According to r2SCAN+rVV10, the reaction SiCl2(g) + H* → SiHCl2* (insertion in a surface bond) at a surface Si atom that is rebonded to a step on H/Si(001)-(2×1) with rebonded SB-type steps (4.73 nm² surface cell) has an interatomic distance of the newly created Si-Si bond in the reaction product of 2.33 Å and a d(Si-H) of the new bond, product of 1.48 Å.